First-principles data

- hexagonal Hf2N2S [P63/mmc, No. 194]: DFT (r2SCAN) density 9.77 g/cm^3, decomposition energy (negative if stable) -140 meV atom⁻¹, E_coh 7.08 eV atom⁻¹
- Ru2CrGe [Fm-3m]: DFT (PBE) calculated bandgap 0.00 eV